Calculated properties

Within MACE-MPA-0 (machine-learned potential), the neutral Ge vacancy (site 1 of 4) in ordered Si0.5Ge0.5 (P3m1) (32-atom host supercell, Ge-rich regime) is found to have a formation energy E_f of 2.21 eV.
A neutral H interstitial defect in CdHfO3 (Cm) (30-atom cell, chemical potentials of the pure elements) was studied in LDA (remark: doubtful: it includes the strain energy of another functional's geometry), where its formation energy E_f equals 0.73 eV.
A neutral C vacancy (next to 6 Ta) in ZrTa3C4 (Pm-3m) (32-atom cell, from the pure elements) was studied in PBEsol, where its formation energy E_f equals 0.28 eV.
Within PET-OMat-S (machine-learned potential), the neutral Sc vacancy in C15 ScCo2 (24-atom host supercell, Co-rich regime) is found to have a formation energy E_f of 1.58 eV.
Within MACE-MPA-0 (machine-learned potential), a neutral native Ti interstitial in TiSiC2 (R3m) (28-atom cell, chemical potentials of the pure elements) is found to have a formation energy E_f of -0.45 eV.
Within PBE, a neutral native Al interstitial in ordered Sc0.5Al0.5N (P3m1) (48-atom cell, chemical potentials of the pure elements) is found to have a formation energy E_f of 4.63 eV.
A neutral Te vacancy (site 2 of 3) in monoclinic NbTe2 (C2/m) (27-atom cell, Nb-rich) was studied in PET-OMAD-S (machine-learned potential), where its formation energy E_f equals 1.19 eV.
The neutral Y vacancy in LaYAl2O6 (R32) (40-atom cell, chemical potentials of the pure elements) was studied in LDA (remark: doubtful: it includes the strain energy of another functional's geometry), where its formation energy E_f equals 12.66 eV.
A neutral Ga antisite on the In site in AuInGa (F-43m) (24-atom cell, chemical potentials of the pure elements) was studied in PET-MAD-S 1.6 (machine-learned potential), where its formation energy E_f equals 0.05 eV.
A neutral Ga antisite on the Al site (site 2 of 3) in ordered Al1.5Ga0.5O3 (R3) (40-atom cell, chemical potentials of the pure elements) was studied in LDA (remark: doubtful: it includes the strain energy of another functional's geometry), where its formation energy E_f equals 3.17 eV.
Within PBE+D3(BJ), a neutral native Se interstitial in ZrSe3 (P21/m) (32-atom host supercell, Zr-rich regime) is found to have a formation energy E_f of 3.00 eV.
Within PBE+D4, a neutral Al interstitial in BaAl4 (I4/mmm) (25-atom cell, Ba-rich) (remark: doubtful: it includes the strain energy of another functional's geometry) is found to have a formation energy E_f of 2.99 eV.
Within r²SCAN, a neutral H interstitial defect in CuCrS2 (R3m) (28-atom cell, chemical potentials of the pure elements) is found to have a formation energy E_f of 1.01 eV.
Within PET-OMat-S (machine-learned potential), a neutral Cu vacancy in delafossite CuGaO2 (R-3m) (28-atom cell, from the pure elements) is found to have a formation energy E_f of 0.82 eV.
The neutral S vacancy in ordered Sn0.5Ge0.5S0.5Se0.5 (R3m) (28-atom cell, chemical potentials of the pure elements) was studied in WC (remark: doubtful: it includes the strain energy of another functional's geometry), where its formation energy E_f equals 2.19 eV.
Within MACE-MPA-0 (machine-learned potential), the neutral N vacancy in InN (F-43m) (32-atom host supercell, N-rich regime) is found to have a formation energy E_f of 1.17 eV.
A neutral native O interstitial in PbSb2O6-type SrSb2O6 (27-atom cell, chemical potentials of the pure elements) was studied in MACE-MPA-0+D3(BJ) (machine-learned potential), where its formation energy E_f equals 1.51 eV.
Within PBE+D3(BJ), the neutral Se vacancy (next to 3 Bi) in BiSbSe3 (R3m) (35-atom cell, chemical potentials of the pure elements) (remark: doubtful) is found to have a formation energy E_f of 1.50 eV.
Within SCC-DFTB+LJ (tight binding), a neutral vacancy (site 2 of 2) in graphite (C) (P63/mmc) (36-atom cell, chemical potentials of the pure elements) (remark: doubtful: it includes the strain energy of another functional's geometry) is found to have a formation energy E_f of 8.18 eV.
The neutral N vacancy (site 4 of 5) in In6N5P (P3m1) (36-atom cell, chemical potentials of the pure elements) was studied in LDA (remark: doubtful: it includes the strain energy of another functional's geometry), where its formation energy E_f equals 2.38 eV.
A neutral N vacancy (next to 5 Hf and 1 Ti) in Hf2TiN3 (I4/mmm) (30-atom cell, from the pure elements) was studied in PBE (remark: doubtful: it includes the strain energy of another functional's geometry), where its formation energy E_f equals 3.49 eV.
Within MACE-MPA-0 (machine-learned potential), a neutral H interstitial defect in ordered Hf0.5Ti0.5O2 (Pc) (24-atom cell, chemical potentials of the pure elements) is found to have a formation energy E_f of -0.06 eV.
A neutral Co antisite on the Ti site in TiCoSb (R3m) (24-atom supercell, -2% in-plane biaxial strain, (111)-oriented in the ordered crystal's frame, pure-element reservoirs) was studied in SevenNet-l3i5 (machine-learned potential), where its formation energy E_f equals 2.34 eV.
A neutral H interstitial in willemite-II Si3N4 (I-43d) (28-atom cell, Si-rich) was studied in r²SCAN+D3(BJ) (remark: doubtful: it includes the strain energy of another functional's geometry), where its formation energy E_f equals 3.70 eV.